With r2SCAN+rVV10, we obtain for the reaction O-H* + InMe3 → O-InMe2* + CH4 (InMe3 = trimethylindium) at a full inhibitor layer of butanethiol (bound by BuSH + OH* → C4H9S* + H2O; 3.3 per nm²), less one molecule per cell, on a-HfO2 with a surface OH coverage of 6.7 per nm² (cell footprint 1.19 nm²) (remark: one patch of a glass that a learned potential made) a Bader charge of the reacting H atom at the transition state of 0.51 e, a Bader charge of the reacting In atom at the transition state of 1.39 e and a Bader charge of the reacting C atom at the transition state of -0.45 e.
Calculations on the reaction C4H3S* + H2 → thiophene + H* at a full inhibitor layer of thiophene (bound by thiophene → C4H3S* + ½ H2; 3.9 per nm²) on clean TiN (100) facet (1.78 nm² slab cell, gas phase at 10 Pa) with transition-state theory on r2SCAN+rVV10 (remark: this method missed its lab check on layers' densities and losses; other bonds change too) yield an activation energy from the local Arrhenius slope for gaseous product desorption at 250 °C of 0.87 eV, a log10 of the product desorption prefactor in s⁻¹ (250 °C) of 16.9 and a log10(k_des/s⁻¹) of the gaseous product at 250 °C of 8.6.
Calculations on a full inhibitor layer of dichlorodimethylsilane (bound by SiMe2Cl2 → SiC2H6Cl* + Cl*) on pristine Cu(111) (in-plane cell area 1.48 nm², areal density of 2.0 molecules/nm²) with RPBE//r2SCAN+rVV10 (remark: r2SCAN+rVV10 missed its lab check on layers' densities and losses; this layer may not form) yield a mean ΔEr per molecule of 0.70 eV.
Calculations on tetrakis(tert-butoxo)hafnium adsorbed on a full inhibitor layer of (dimethylamino)trimethylsilane (bound by SiMe3(NMe2) → SiC5H14N* + ½ H2; 1.9 per nm²) on bare Ru(0001) (1.57 nm² cell) with rev-vdW-DF2//r2SCAN+rVV10 (remark: not checked against measurements) yield an adsorption energy for molecular (undissociated) adsorption, negative if favorable of -0.64 eV.
Calculations on tetrakis(dimethylamido)hafnium adsorbed on a full inhibitor layer of phenylphosphonic acid (bound by PhPO3H2 → PC6H6O3* + ½ H2; 2.0 per nm²) on pristine W(110) (cell footprint 1.48 nm²) with r2SCAN+rVV10 yield a min. d(H···H) between adsorbate and inhibitor of 1.88 Å, a vertical position of the precursor's Hf atom relative to the topmost non-hydrogen atom of the unperturbed layer, positive above of 2.1 Å and a net Bader charge of the adsorbed molecule of 0.03 e.
With transition-state theory on HSE06-D3(BJ)//r2SCAN+rVV10, we obtain for the reaction Ru(EtCp)* + H2 → RuH(EtCp)* + H* (with that H on an atom that held the fragment) on amorphous SiO2 (4.1 OH per nm²) after chemisorption of (ethylcyclopentadienyl)(pyrrolyl)ruthenium as O-Ru(EtCp)* at O-H* sites with release of pyrrole (1.45 nm² slab cell, gas phase at 10 Pa) (remark: not checked against measurements; no saddle was found; one patch of a glass that a learned potential made; the precursor's own reaction is doubtful; the slab has a lower form) a log10 of the forward rate per site in s⁻¹ at 250 °C, ignoring the reverse reaction of -2.2.